DFT results

amorphous InGaZnO4 (cooled at 3 K/ps), In atom (bonded to 6 O; 3.16 Å from the defect) at interstitial H (charge +1; as a hydroxyl; nearest metals Zn at 2.3 Å, Ga at 2.4 Å, Zn at 2.4 Å, In at 2.6 Å and Zn at 2.7 Å) / HSE06 on r2SCAN geometries (remark: such values missed their lab check, which had only other elements; a learned potential made the glass) / C_Q(¹¹⁵In) 238 MHz
gas-phase reaction MoH2(EtCp)2 → MoH(EtCp)2 + H / r2SCAN-D4//PBE0-D3(BJ) (remark: not checked against measurements) / heat of reaction, ΔH, at 298 K 275.5 kJ/mol
am-SiO2 with a surface OH concentration of 4.1 per nm², surface O atom (bonded to H and Si, and to Hf of the adsorbate; donating an H bond to O; 0.8 Å below the adsorbate-free surface's top heavy atom) beside the adsorbed product of the step O-H* + HfCl4 → O-HfCl3* + HCl, adsorption density 0.69 nm⁻² / r2SCAN+rVV10 (remark: one small patch, and a learned potential made the glass; the surface is metastable, as it has a lower form; the product may have lower forms) / bond length d(O-H) 0.98 angstrom / bond length d(O-Si) 1.67 angstrom / length of the O-Hf bond to the adsorbed species 2.21 angstrom / d(H···O) of the donated H-bond 1.99 angstrom
amorphous-phase HfO2, θ(F) = 6.7 nm⁻², reaction Hf* + 4 F* + 3 Hhfac(g) → Hf vacancy + HfF(hfac)3(g) + 3 HF(g) at a top Hf atom (originally bonded to 5 F and 1 O), lateral cell area of 1.19 nm² / ωB97M-V//r2SCAN+rVV10 (remark: r2SCAN+rVV10 missed its lab check on which materials etch; one patch of a glass that a learned potential made; the surface is metastable, as it has a lower form) / overall reaction energy per atom removed 3.73 eV
amorphous In-Ga-Zn-O (In:Ga:Zn = 2:1:3), O atom (bonded to 1 In and 2 Zn at 1.84 to 2.11 Å), quenched, defect-free, sample ID 2 / DFT-r2SCAN (remark: such values missed their lab check; a learned potential made the glass) / ¹⁷O quadrupolar coupling constant C_Q 4.02 MHz / quadrupolar asymmetry 0.36
C2F5Br⁻(g) → C2F5⁻(g) + Br(g), parent molecule: bromopentafluoroethane / ωB97M-V//ωB97X-D3(BJ) (remark: not checked against measurements) / ΔE of dissociation at 0 K 1.95 eV
bare (0001) face of ruthenium, reaction Ru(chd)(CO)3 → C9H7O3Ru* + H* (by C-H scission; Ru(chd)(CO)3 = tricarbonyl(1,3-cyclohexadiene)ruthenium) at a full inhibitor layer of butanethiol (bound by BuSH → C4H9S* + ½ H2; 5.7 per nm²), 1.57 nm² supercell, gas pressure 10 Pa / transition-state theory on optB88-vdW//r2SCAN+rVV10 (remark: not checked against measurements; from a constrained structure, not a true saddle; the final products' energy is unknown; with estimated vibrations) / log10(r_net / s⁻¹) per site at 150 °C, competing reactions neglected -68.0 / log10(r_net / s⁻¹) per site at 250 °C, competing reactions neglected -55.8 / log10(r_net / s⁻¹) per site at 350 °C, competing reactions neglected -47.4
β-SiC, Ag replacing Si / DFT-HSE06 / nearest-neighbor Ag-C distance (charge state +1) 2.13 angstrom / Ag displacement from the ideal lattice site, charge state +1 0.01 angstrom / nearest-neighbor Ag-C distance (charge state 0) 2.14 angstrom / Ag displacement from the ideal lattice site, charge state 0 0.01 angstrom / nearest-neighbor Ag-C distance (charge state -1) 2.12 angstrom / Ag displacement from the ideal lattice site, charge state -1 0.04 angstrom
otherwise Br-terminated Si(001)-(2×1), reaction SiH4(g) → SiH3* + H* (dissociative adsorption) at the two atoms of one dimer (bare Si and bare Si), 2.36 nm² slab cell / rev-vdW-DF2//r2SCAN+rVV10 (remark: not checked against measurements) / pre-reaction adsorption energy, negative when bound -0.52 eV / reaction energy relative to the separated reactants -2.15 eV
Cu (space group No. 225), cleavage along a (111) plane decorated with H interstitials, 2 H per primitive in-plane unit cell (planar density 36.17 × 10¹⁴ cm⁻²), electrically neutral cell, fracture plane between layers originally 2.06 Å apart / PBEsol on rescaled r2SCAN geometries (remark: not checked against measurements; the guests by themselves already part the crystal) / change in unrelaxed cleavage energy per H atom with respect to the pristine crystal -0.55 eV / peak cohesive stress in unrelaxed cleavage, approximated by the stress at r2SCAN's peak-stress opening 0.49 GPa / relative change in peak traction compared with the pure crystal, estimated at the r2SCAN peak opening -97.9 %
gas-phase reaction Zr(iPr)(OMe)3 → Zr(OMe)3 + iPr / PBE0-D3(BJ) / length of the Zr-C bond to the dissociating ligand before dissociation 2.244 angstrom / total Wiberg-Mayer bond index to the leaving ligand 0.80 / relaxed force constant of the breaking bond 170 N/m / q_Bader(leaving ligand) in the reactant -0.53 e / electronic dissociation energy to unrelaxed fragments 301 kJ/mol
Rh-doped Mo(110) (one substitutional Rh in the topmost layer) / BEEF-vdW on rescaled rev-vdW-DF2 geometries (remark: the same calculation in rev-vdW-DF2 missed its lab check on pure metals) / Rh-for-Mo substitution energy vs. solid rhodium and molybdenum -0.48 eV / ΔE_seg (this site minus the equivalent site at 4.4 Å depth) -1.03 eV